Calculated properties

Sb dopant occupying Si site 3 in plane 2 of an amorphous Ti0.50Si0.50 contact to Si (2 Ti and 3 Si nearest neighbors, sample 23) / PET-MAD (a learned potential, unrelaxed) / bulk-to-site segregation energy -0.203 eV
B dopant occupying Si site 4 in plane 2 of an amorphous Ti0.50Si0.50 contact to Si (3 Ti and 3 Si nearest neighbors, sample 14) / PET-MAD (a learned potential, unrelaxed) / bulk-to-site segregation energy -0.175 eV